Compound, Case, Theory, Remark, Wcl inside W (interfacial W layer stays attached) [J/m^2]
coherent interface of W(001) with TiN(001), "1:1 supercell match, relative rotation 0°, with the strain (5.9% and 5.9%) applied to TiN", r2SCAN+rVV10, "not checked against measurements; an idealized interface; the partner is strained, as a thick film wouldn't be; a lower structure may exist", 9.09